When a Si atom (bonded to 3 H and N) of intact adsorbed SiH3(NiPr2) on p(2×1)-O/Mo(110) (0.5 ML, threefold hollow) (coverage 0.89 per nm²) is calculated with r2SCAN+rVV10 (remark: at best metastable, as a reacted form is lower), the Si-H bond length (min) is 1.47 Å, the length of the longest silicon–hydrogen bond is 1.60 Å, the d(Si–N) is 1.69 Å and the height relative to the topmost heavy atom of the surface before adsorption is 2.1 Å.